r²SCAN+rVV10 gives the reaction Al* + 3 F* + 2 SiBr4(g) → Al vacancy + AlFBr2(g) + 2 SiFBr3(g) at a top Al atom (originally bonded to 6 F) on α-AlF3(01-12) at its sixfold site (1.92 nm² cell) (remark: this method missed its lab check on which materials etch) an energy change of the overall reaction per etched atom of 5.10 eV. r2SCAN gives an O atom (bonded to 3 In; 2.68 Å from the defect) at interstitial H (charge -1; as H on metal; nearest metals In at 1.8 Å, In at 2.1 Å, In at 2.3 Å, In at 2.8 Å and In at 3.5 Å) in non-crystalline In-Ga oxide of metal composition In:Ga = 3:1 (remark: not checked against measurements; a learned potential made the glass; usually not the lowest form at this charge; without the cell's charged background, about 0.2 eV higher per unit of positive charge; with the core hole its sign may differ) an initial-state O 1s core-level shift (CLS) from the mean O binding energy in the defect-free film of -0.67 eV and an initial-state oxygen 1s core-electron binding energy minus that of the same atom without the defect of -0.12 eV. PBEsol ΔSCF on r²SCAN+rVV10 geometries predicts that an O atom (bonded to 2 H, and to Ti of the surface; donating 2 H bonds to O) of intact adsorbed H2O on clean anatase TiO₂(101) (coverage 0.86 per nm²) (remark: not checked against measurements) has an O 1s binding energy shift relative to O bonded to 2 H in gas-phase H₂O of -0.67 eV. PBEsol on r²SCAN geometries gives Pd_{Ti} in titanium disilicide (Cmcm) (remark: not checked against measurements) a defect formation energy of dissolved Pd, chemical potentials fixed by bulk Pd and bulk Ti of 2.61 eV. HSE06 predicts that Ag_{Ga} in monoclinic gallium(III) oxide (charge +1, spin 1/2, on the Ga site with 6 O at a mean 2.00 Å, about C1 symmetry, nucleus: O with 3 Ga at 1.92 to 2.13 Å and 1 Ag at 2.04 Å, 2.7 Å from the atom with the most spin) has an isotropic hyperfine interaction with the oxygen-17 nucleus of -13.9 MHz, a ¹⁷O dipolar hyperfine coupling T (A∥ = a_iso + 2T) of -7.33 MHz, a quadrupolar coupling constant χ of oxygen-17 of -5.36 MHz, a η_EFG of 0.46, a Voronoi spin population of the atom of 0.039 electrons and a s-projected spin magnetization within the atom's PAW sphere of 0.002 electrons. HISS gives nitrogen substituting for germanium with added hydrogen close to the interface between GeO₂ and Ge(001) (4.0 Å into the Ge from interface 1) (remark: one site in one model; the same calculation in HSE06 missed its lab check) a trap energy E_T − E_V for the 0/-2 transition, referenced to the Ge valence band of 0.77 eV. r2SCAN gives Tl-doped Si₃Ge (P-4m2, 2.08% of Si sites substituted, 7.5×10²⁰ cm⁻³) (ordered alloy, periodic array of neutral dopants, site beside 2 Si and 2 Ge, at the undoped r2SCAN lattice, site symmetry mm2, no spin-orbit coupling) (remark: the same calculation in HSE06 missed its lab check; another form is close in energy, and other methods may prefer it) a conductivity effective mass along c for the undoped host with rigid bands at the same hole concentration of 0.343 mₑ and an optical mass m*_opt normal to c (undoped host, rigid bands, same hole concentration) of 0.344 mₑ. rev-vdW-DF2 gives the band of the Si-N stretch of NH bonded to Hf and Si (one mode per cell) at the reacting site after the step N-H* + Hf(NMe2)4 → N-Hf(NMe2)3* + HNMe2 on amorphous Si₃N₄ surface carrying 4.3 × 10¹⁴ NH₂/cm² and 4.3 × 10¹⁴ NH/cm² (1.2 nm² cell) (remark: one small patch, and a learned potential made the glass; the product may have lower forms) an average length of the stretching bonds of 1.721 Å. ωB97X-D3(BJ) gives the vapor-phase ligand metathesis of NbH₃Cl₂ with BH₃ giving NbH₄Cl and BH₂Cl a Δ_rS(298 K, 1 bar) of 22.5 J/(mol K) and a ΔZPVE from reactants to products of -2.9 kJ/mol. DD-RSH-CAM gives Si_{O} in cubic scandia (Ia-3) (remark: an unsure finite-size correction; the host's gap may be too wide) a (6+/4+) charge transition level above the VBM of 3.50 eV and a (6+/4+) charge transition level below the CBM of 3.78 eV. r2SCAN gives an O atom (bonded to 2 In, 1 Ga and 1 Zn; to 1 In, 1 Ga and 1 Zn without the defect; 3.84 Å from the defect) at an O vacancy (charge 0; the missing O was bonded to 1 In, 1 Ga and 1 Zn; nearest metals In at 1.8 Å, Ga at 2.5 Å, Zn at 2.6 Å, Zn at 2.7 Å and In at 3.3 Å) in non-crystalline In–Ga–Zn oxide with [In]:[Ga]:[Zn] = 3:2:1 (remark: such values missed their lab check; a learned potential made the glass; it may ionize in a larger cell) a ¹⁷O NMR quadrupolar coupling parameter C_Q of -4.13 MHz and a quadrupolar asymmetry of 0.51. PBEsol predicts that Pca2₁ ZrO₂ with Mg on 3.12% and Ta on 6.25% of the cation sites (stress-free, one quasi-random Zr29Ta2MgO64 cell, uniform polarization reversal through the tetragonal structure) (remark: not checked against measurements) has a polarization switching barrier of 39.2 meV per formula unit, a total energy change on polarization reversal with the dopant configuration frozen of -0.9 meV per formula unit and a ½ΔP on switching, c-axis component of 54.2 μC/cm². PBE0-D3(BJ)//ωB97X-D3(BJ) gives the abstraction reaction Ga(C₂H₅)₃ + F → Ga(CH₃CH)(C₂H₅)₂ + HF in the gas phase a ΔH_r(T = 298 K) of -171.1 kJ/mol. HSE06 ΔSCF on r²SCAN+rVV10 geometries predicts that a surface Hf atom (bonded to 5 O, and to Cl of the adsorbate; 1.7 Å below the adsorbate-free surface's top heavy atom) beside reacted SiMe3Cl (split into C3H9Si (on O) and Cl (on Hf)) on bare amorphous HfO2 (coverage 0.84 per nm²) (remark: its lab check passed, but had no case like this; one small patch, and a learned potential made the glass; other products may be lower; less sure for a transition metal in a compound) has a hafnium 4f7/2 core-electron binding energy shift (ΔCEBE) from the same level in the substrate of 0.26 eV. harmonic transition-state theory on rev-vdW-DF2 gives the elementary step MoO₂F₂* → MoO₂F* + F* on CH₃-covered Mo(110) with 7.1 preadsorbed CH₃ per nm² (1.12 nm² cell) (remark: this method missed its lab check on clean surfaces' barriers; the barrier may be too high, as the path starts above the reactants' lowest state; the saddle has no imaginary mode on a rigid slab; may be too fast, as any rise to the separated fragments isn't counted) a log10 k_f(200 °C) in s⁻¹ of 2.5, a log10 k_f(300 °C) in s⁻¹ of 4.3, a log10 k_f(400 °C) in s⁻¹ of 5.6 and a log10(s_r) at 300 °C, with s_r the reactive sticking coefficient without blocking by the layer of 0.0. r2SCAN gives an H atom (neighbours Zn at 1.56 Å (which has 3 O), Zn at 1.93 Å (4 O), Zn at 2.07 Å (3 O); nearest O at 2.34 and 2.68 Å) at an O vacancy holding one H (charge -1; as H on metal; the missing O was bonded to 1 In and 3 Zn; nearest metals Zn at 1.6 Å, Zn at 1.9 Å, In at 2.1 Å, Zn at 2.5 Å and Zn at 3.1 Å) in non-crystalline In-Zn oxide of metal composition In:Zn = 1:5 (remark: such values missed their lab check, which had only other elements; a learned potential made the glass; it may ionize in a larger cell; metals trap two of the electrons, and in HSE06 such forms are almost never as stable as charge +1) a ²H quadrupole coupling constant C_Q of 0.066 MHz and a quadrupolar asymmetry of 0.38. HISS gives As on Si's site next to Cl on C's site in 4H-SiC (P63mc) (on the hexagonal site of C and the hexagonal site of Si, net spin 1 μB at charge +1 and 0 μB at charge 0) (remark: depends on the cell's size; such barriers missed their lab check, and real ones can be far lower) an electron capture barrier E_b (classical, CCD, initial charge state q = +1) of 0.12 eV and a Marcus activation energy for electron capture by the defect in charge state +1 of 0.02 eV. CCSD(T)//ωB97X-D3(BJ) gives the fragmentation of an isolated Fe(CO)₂(NO) molecule into Fe(CO)₂⁻ and NO upon electron attachment (remark: not checked against measurements; some of this molecule's thresholds have a large triples correction; a ground state's spin is unsure) a 0 K thermochemical threshold energy of 1.19 eV. r²SCAN+rVV10 gives the band of the bend of OH bonded to two Al (the higher in wavenumber of 2 such; 5 modes per cell) at the reacting site before the step O-H* + Ru(EtCp)2 → O-Ru(EtCp)* + EtCpH on hydroxylated α-Al₂O₃(0001) surface with 15.3 bridging OH groups per nm² (1.4 nm² cell) (remark: not checked against measurements) an integrated IR absorption intensity per cell, polarised along the surface normal of 60 km/mol. PBEsol ΔSCF on HSE06 geometries gives an O atom (bonded to 3 Al at 1.76 to 1.86 Å; 3.8 Å from the defect's centre; 4.6 Å into the amorphous Al2O3 from the interface) at an O vacancy with added 2 F (charge 0; 2.3 Å into the amorphous Al2O3 from the interface) in a stack of amorphous InGaZnO₄ with an amorphous Al₂O₃ overlayer (remark: atoms' shifts narrowly missed their lab check; one small model of the interface) an O 1s BE shift vs. the same atom without the defect of -0.31 eV, an O 1s core-level shift in the initial-state approximation, with respect to the same atom in the absence of the defect of -0.50 eV and a final-state relaxation contribution to the O 1s BE shift vs. the same atom with no defect of 0.19 eV. HISS predicts that an interstitial H atom close to the interface of a-Al₂O₃ with bixbyite-type In₂O₃(001) (4.9 Å into the amorphous Al2O3 from interface 2, bonded to 1 O at charge +1, bonded to 2 Al at charge -1) (remark: one site in one model; its depth differs with its charge; the same calculation in HSE06 missed its lab check) has a spacing of the (q/q−1) and (q+1/q) charge transition levels, U_eff = ε(q/q−1) − ε(q+1/q), at q = 0 of -3.27 eV. harmonic transition-state theory on optB88-vdW//rev-vdW-DF2 gives the elementary step cyclo[CCH₂CH₂CCHCH₂CHCH]* → cyclo[CCCH₂CH₂CCHCH₂CH]* + H* on the Ir(100) surface (remark: the same calculation in rev-vdW-DF2 missed its lab check on barriers) a log10 k_f(200 °C) in s⁻¹ of 12.0, a log10 k_f(300 °C) in s⁻¹ of 12.2, a log10 k_f(400 °C) in s⁻¹ of 12.4 and a lg(k_rev/s⁻¹) at 300 °C, site-normalised, unit coverages of 7.2. r²SCAN ΔSCF on HSE06 geometries gives a Ga atom (bonded to 4 N at 1.89 to 1.92 Å; 1.9 Å from the defect's centre; 1.5 Å into the GaN from the interface at the N face (000-1) of GaN) at an N dangling bond (backed by three Ga) (charge 0; spin moment 1 μB; 1.1 Å into the GaN from the interface at the N face (000-1) of GaN) in a stack of SiO2 on the polar faces of GaN (remark: atoms' shifts narrowly missed their lab check; one small model of the interface; the mean of any spin-split line) a ΔBE(Ga 2p) vs. the interior average of defect-free GaN of -0.17 eV. LAK on r²SCAN geometries gives cubic BN (F-43m) with a 6.25% Cd fraction on the B sublattice (5.3×10²¹ cm⁻³) (periodic array of neutral dopants, at the undoped r2SCAN lattice, no spin-orbit coupling) (remark: not checked against measurements; its carriers are neither clearly free nor bound) a M_tot per dopant of 0.99 Bohr magnetons, a local magnetization on Cd of 0.14 Bohr magnetons and a contribution of Cd's neighbours to the magnetic moment of 0.48 Bohr magnetons. r²SCAN molecular dynamics gives a primary In recoil in ordered In₀.₅Ga₀.₅As (CuAu-ordered zinc blende structure, bonded to 4 As, 144-atom cell at 0 K, kicked along [-0.48 -0.73 1], 14° from pointing at a bonded neighbour, on a line that passes 0.6 Å from the As atom 2.5 Å ahead) (remark: not checked against measurements) a TDE for any surviving defect of 10.4 eV and a TDE for Frenkel pair production (PKA or any other atom) of 10.4 eV. r2SCAN gives a Zn atom (bonded to 4 O; 3.34 Å from the defect) at an O vacancy (charge 0; the missing O was bonded to 2 In and 1 Ga; nearest metals In at 1.3 Å, In at 1.8 Å, Ga at 2.9 Å, Zn at 3.3 Å and Zn at 3.5 Å) in amorphous In-Ga-Zn oxide (In:Ga:Zn = 1:3:2) (remark: not checked against measurements; a learned potential made the glass; with the core hole its sign may differ) an initial-state Zn 1s core-level shift (CLS) from the mean Zn binding energy in the defect-free film of -0.27 eV and an initial-state zinc 1s core-electron binding energy minus that of the same atom without the defect of -0.24 eV. r²SCAN with semicore states predicts that an O atom (bonded to 1 In and 3 Zn at 1.90 to 2.20 Å) in non-crystalline In–Ga–Zn oxide with [In]:[Ga]:[Zn] = 2:1:3 (defect-free, quenched sample 3) (remark: such values missed their lab check; a learned potential made the glass) has a ¹⁷O NMR quadrupolar coupling parameter C_Q of -1.93 MHz. r2SCAN gives an O atom (bonded to 1 In and 2 Ga; 2.69 Å from the defect) at an O vacancy holding two H (charge 0; as two H on metals; the missing O was bonded to 2 In and 2 Ga; nearest metals Ga at 2.2 Å, Ga at 2.2 Å, In at 2.3 Å, In at 2.8 Å and In at 3.4 Å) in non-crystalline In-Ga oxide of metal composition In:Ga = 1:1 (remark: not checked against measurements; a learned potential made the glass; with the core hole its sign may differ) an initial-state O 1s core-level shift (CLS) from the mean O binding energy in the defect-free film of 0.37 eV and an initial-state oxygen 1s core-electron binding energy minus that of the same atom without the defect of 0.29 eV. TASK on r²SCAN geometries gives rutile GeO2 (P42/mnm) with Nb on 2.08% of the Ge sites (7.5×10²⁰ cm⁻³) (periodic array of neutral dopants, at the undoped r2SCAN lattice, no spin-orbit coupling) (remark: not checked against measurements) a calculated VBM-referenced mean energy of the in-gap impurity band (IB) for majority spin of 2.74 eV, a calculated low-energy edge of the spin-majority impurity band (IB) in the forbidden gap, measured from the VB top of 2.73 eV, a calculated upper limit of the majority-spin band of impurity gap states above the valence-band maximum (VBM) of 2.74 eV, a fractional occupation of the majority-spin impurity band in the band gap of 100 %, a weight of the majority-spin in-gap impurity states on the Nb site of 80 % and a weight of the majority-spin in-gap impurity band on the neighbors of Nb of 4 %. r2SCAN gives Pd_{Al} in ordered In₀.₂₅Al₀.₇₅As (P-43m) (an ordered alloy) (remark: this charge state isn't settled) a net atomic charge of Pd from Bader analysis, defect charge state -1 of -0.07 e. DD-RSH-CAM gives La_{Ga} in indium gallium zinc oxide (R3m) (remark: the carriers may be the host's own; a charge may not be stable) a most positive stable charge of 2 e. r2SCAN gives an O atom (bonded to 3 Ga; 2.57 Å from the defect) at interstitial H (charge -1; as H on metal; nearest metals Ga at 1.8 Å, In at 2.0 Å, In at 2.1 Å, Ga at 3.0 Å and Ga at 3.6 Å) in non-crystalline In-Ga oxide of metal composition In:Ga = 1:2 (remark: not checked against measurements; a learned potential made the glass; usually not the lowest form at this charge; without the cell's charged background, about 0.2 eV higher per unit of positive charge; with the core hole its sign may differ) an initial-state O 1s core-level shift (CLS) from the mean O binding energy in the defect-free film of -0.22 eV and an initial-state oxygen 1s core-electron binding energy minus that of the same atom without the defect of -0.12 eV.